KScS₂O₈ [#12], (001) face
functional: r2SCAN+rVV10
valence band maximum below the vacuum level: 5.87 eV

PbCl2-type barium chloride, (011) face
functional: r2SCAN
valence band maximum below the vacuum level: 7.31 eV

ordered Mg₀.₂Zn₀.₈S [#82], (210) face
functional: r2SCAN
valence band maximum below the vacuum level: 6.40 eV

thortveitite-type Ca2As2O7 [C2/m], (110) surface
functional: r2SCAN
valence band maximum below the vacuum level: 6.97 eV

Ga₂Si₂O₇ [#14], (100) face
functional: r2SCAN+rVV10
valence band maximum below the vacuum level: 8.46 eV

CdAg₂GeTe₂Se₂ [#5], (100) face
functional: r2SCAN
valence band maximum below the vacuum level: 5.08 eV

BaSbO₂Cl [#63], (130) face
functional: r2SCAN
valence band maximum below the vacuum level: 4.95 eV

BaSb₂O₇B₂ [#63], (001) face
functional: r2SCAN
valence band maximum below the vacuum level: 5.98 eV